Computed values

rVV10 predicts that a free-standing 2D crystal of In2SeS in Pmn2_1 (1L) has a cleavage energy of 0.32 J/m2.

HSE06 predicts that a neutral Hf vacancy in Hf2Cr3Mn in R-3m (24-atom cell) has a N(E) within ~0.4 eV of E_F of 0.629 states/eV per atom.

r2SCAN gives the Ge_I^{×} defect (next to 1 Ge and 2 Sr) in a sheet of SrGe2I6 (27-atom cell, μ_i = μ_i(pure element)) (remark: doubtful: it includes the strain energy of another functional's geometry) a defect formation energy of 4.34 eV.

HSE06 gives the (1 0 1) surface of rutile-type IrO2 (film thickness 5.2 Å) a WF of 5.51 eV.

r2SCAN+D3(BJ) predicts that a free-standing 2D crystal of Sb2SeTe2 in P2_1/m (2-layer-thick film) has a CBM depth below vacuum of 4.38 eV.

r2SCAN predicts that Na2In2AsP in P-1 has a directionally averaged hole effective mass (harmonic mean) of 0.519 mₑ, a G_VRH of 15.95 GPa, an aggregate Young's modulus Y (VRH) of 41.29 GPa, an energy relative to the composition-weighted average of NaInP and NaInAs in their C2/m forms of 0.753 meV/atom, a Poisson's ratio (Voigt–Reuss–Hill average) of 0.294 and a polycrystalline longitudinal sound velocity of 3.673 km s⁻¹.

MACE-MPA-0 (machine-learned potential) gives the V_Nb^{×} defect in Ba4ScNb3O12 (barium scandium niobium oxide) in Im-3m (40-atom cell, μ_i = μ_i(pure element)) a defect formation energy of 5.14 eV.

AM05 predicts that corundum-type In2O3 in R-3c (remark: doubtful: it includes the strain energy of another functional's geometry) has an enthalpy of formation of -1.56 eV per atom. When In2O3 (R-3c) is measured, the formation enthalpy is -925.92 kJ/mol, or -1.9193 eV/atom (α, 298 K).

rev-vdW-DF2 gives the (11-20) surface of SnHgS2 in P-3m1 (7.3 Å film) a computed band-gap energy of 0.53 eV.

PBEsol predicts that Ta3Cu2 intermetallic in I4/mmm has a N(E) within ~0.4 eV of E_F of 0.549 states/eV per atom.

r2SCAN predicts that the V_Al^{×} defect in D019 Ni3Al (24 atoms per supercell) has an average outward movement of the atoms coordinating the defect site of -0.035 angstrom and a largest displacement of a host atom of 0.038 angstrom.

r2SCAN gives RhPtNiAl3 in P4mm a N(E) within ~0.4 eV of E_F of 0.370 states/eV per atom.

PBEsol predicts that a neutral Al vacancy (next to 4 Co and 4 Ir) in IrCo4Al5 in Cmmm (40-atom cell) has a N(E) within ~0.4 eV of E_F of 0.389 states/eV per atom.

SevenNet-0 (machine-learned potential) gives YSc2S3 (yttrium scandium sulfide) in P-3m1 an enthalpy of formation of -1.92 eV per atom.

r2SCAN gives the (10-11) surface of BaFe2H6 (barium iron hydride) in P6/mmm (film thickness 9.2 Å) a N(E) within ~0.2 eV of E_F of 0.131 states/eV per atom, a spin polarisation in the vicinity of the Fermi level of -1.01 % and a largest local magnetic moment (spin contribution) of 2.670 μ_B.

TM gives a neutral Al vacancy (site 1 of 2) in MgAl4O7 in C2/c (48-atom cell) a computed largest energy gap near the Fermi level of 3.352 eV and a computed energy separation between the highest filled and lowest empty states of 0.529 eV.